First-principles data

When Ni2TiHfSi2 in P-4m2 is calculated with MACE-MPA-0 (machine-learned potential), the E_mix (ref. TiNiSi and HfNiSi, both F-43m) is 3.035 meV per atom.